1. NbTaN2 (Pmm2, no. 25): AM05 volume 10.6 Å³ per atom
2. alpha-AlNaO2, uniaxial strain ∥ [1-100]: -0.5%: PET-OMat-S (machine-learned potential) volume 9.7 Å³ per atom